SG4 run on MoZn3(0001) in No. 194, 11.1 Å thick layer finished: work function φ = 4.4 eV
PBEsol+DMFT run on Hf2Nb2Se3STe4 in No. 1 finished: long-time d-shell moment in the paramagnet (maximum over sites) = 0.277 Bohr magnetons, maximum instantaneous local moment of a d shell = 1.749 Bohr magnetons, QP mass enhancement = 1.145
r²SCAN+rVV10 run on B6P5Sb in Cm, Ge substituting for P (site 4 of 5), 1 in 10 finished: energy of substitution = 1.9 eV
EV93 run on stishovite (silica), Na-on-Si substitution, substituted fraction x = 1/16 (remark: doubtful: the moment doesn't fit the electron count, so bands are partly filled on this k-mesh) finished: net spin magnetization integrated over the cell = 1.919 Bohr magnetons, maximum spin magnetic moment on a single atom = 0.224 Bohr magnetons
DFT (LDA) run on Ga2AlAs3 in No. 4, neutral As-site vacancy (next to 1 Al and 3 Ga), 72-atom supercell, elemental reference states (remark: doubtful: it includes the strain energy of another functional's geometry) finished: defect formation enthalpy ΔHf = 3.4 eV
HSEsol run on Cu3N in Pm-3m finished: calculated maximum bandgap in the neighbourhood of the Fermi energy = 0.800 eV, calculated energy gap between occupied and unoccupied states = 0.800 eV [measured: band gap = 1.75 eV]
DFT-r2SCAN run on PdAgSn4(1 0 1) in No. 123, 3.8 Å thick layer finished: work function φ = 4.4 eV
DFT (LDA) run on In3GaAs2Sb2(1 0 0) in No. 12, 6.7 Å thick layer finished: calculated E_gap = 0.0 eV
HSE12s run on In3Ga3P5As in Pm finished: calculated maximum bandgap in the neighbourhood of the Fermi energy = 1.292 eV, calculated energy gap between occupied and unoccupied states = 1.292 eV
MS1 run on Mg3Hg2Se5 in No. 119 finished: electron effective mass m* = 0.14 mₑ
DFT-PBEsol run on Ca2MnPd9 in No. 123, neutral Ca-on-Pd antisite (site 2 of 4), simulation box of 24 atoms finished: density of states N(E) averaged over approximately EF ± 0.4 eV = 0.656 states/eV per atom, near-EF spin polarization = 0.57 %, net spin magnetization integrated over the cell = 8.565 Bohr magnetons, maximum spin magnetic moment on a single atom = 3.816 Bohr magnetons
DFT-PBEsol run on Mg2AuGaSe4 in No. 121 finished: calculated E_gap = 0.8 eV
r²SCAN+rVV10 run on PtTa2Te6 in No. 12 finished: average nearest-neighbor distance around Ta (CN = 7) = 2.837 Å
PBEsol+DMFT run on RuCo3CuAl3 in P4mm, neutral Al vacancy (next to 9 Al, 1 Co and 4 Ru), 32-atom cell finished: long-time d-shell moment in the paramagnet (maximum over sites) = 1.316 Bohr magnetons, maximum instantaneous local moment of a d shell = 1.745 Bohr magnetons
DFT-HSE06 run on SrCaPdNiAs4 in No. 1 (remark: doubtful: it includes the strain energy of another functional's geometry) finished: mixing enthalpy with respect to Amm2 Sr2PdNiAs4 and Amm2 Ca2PdNiAs4 = 4.558 meV per atom
DFT-r2SCAN run on Hf3CrCo8 in R3m, neutral Hf vacancy (next to 12 Co, 3 Cr and 1 Hf), 36-atom cell, from the pure elements finished: defect formation enthalpy ΔHf = 3.8 eV